Calculated properties

Compound	Space group	System	Theory	Harmonic average of the effective mass of holes over crystal directions [m_e]	ΔE vs. the undeformed cell [meV/atom]	avg. in-plane stress (+ = tension) [GPa]
rhombohedral ordered In0.5Al0.5P	R3m	(0001) in-plane biaxial strain of +2%	GGA-PBE	0.284	8.553	2.827